Simulation summary

DFT (r2SCAN) gives Mn2CoGa [P42/mnm] a shear modulus of 73 GPa and a Young's modulus of 181 GPa.

DFT (r2SCAN) predicts that Fe2Hf [I4/mmm, #139] has a volume of 15.2 Å³ per atom.

r2SCAN+rVV10 predicts that Sc2Te2S [C2/m] has a volume of 26.4 Å³ per atom.

DFT (r2SCAN) gives Au2Cu2Mn4N [I4/mmm, #139] a bulk modulus of 128 GPa.